Simulation summary

KF2H (R-3m) / HSE06@PBE / calculated Eg 8.8 eV
Mg-Fe-Pd compound MgFePd₆ (P4/mmm, no. 123), under biaxial strain of +2% in the (001) plane / HSE06 hybrid DFT / calculated Eg 0.0 eV
BaSr₂CaS₄ (barium strontium calcium sulfide) (Cmmm, no. 65), under biaxial strain of -3% in the (001) plane, other dimensions fixed / MS0 / calculated Eg 2.8 eV
NaBe₄As₂P (C2/m, no. 12) / HSE06 hybrid DFT / calculated Eg 0.7 eV